Calculated properties

LAK on r2SCAN geometries gives an O atom (bonded to 1 In, 1 Ga and 1 Zn at 1.82 to 2.07 Å) in reduced-density amorphous InGaZnO<sub>4</sub> (ρ = 5.24 g cm⁻³) (pristine structure from quench run 4) (remark: such values missed their lab check; a learned potential made the glass) a NQCC C_Q for ¹⁷O of 5.08 MHz.